glassy InGaZnO4, In atom (with a share of the trapped electrons; neighbours O at 2.16, 2.16, 2.21 and 2.28 Å; nearest metal In at 3.07 Å; 2.03 Å from the defect) at an O vacancy (charge 0; the missing O was bonded to 3 In and 1 Ga; nearest metals In at 1.8 Å, In at 2.0 Å, In at 2.2 Å, Ga at 2.4 Å and Ga at 3.3 Å) by r2SCAN (remark: a learned potential made the glass) → number of s electrons gained within the atom's sphere on introducing the defect 0.11
SiHCH3 adsorbed on Ni/Si-terminated NiSi(111) by rev-vdW-DF2 → net atoms-in-molecules (AIM) charge of the adsorbate 0.14 e, change in work function due to adsorption of one adsorbate per 1.16 nm² -0.29 eV, wavenumber of the stiffest harmonic adsorbate mode 3015 cm⁻¹